Simulation summary

trigonal Al5BN6 [P3m1], under 7.5 GPa pressure
functional: r2SCAN
ΔV/V: -3.098 %

rhombohedral PdPtRb4F12 [R-3m], under 6 GPa pressure
functional: PBE
ΔV/V: -19.28 %

Li2NbOsS6 [R-3], at 2 GPa
functional: PBEsol
ΔV/V: -2.808 %

NaLiNb2O6 [R3], at 4.5 GPa
functional: PBEsol
ΔV/V: -3.679 %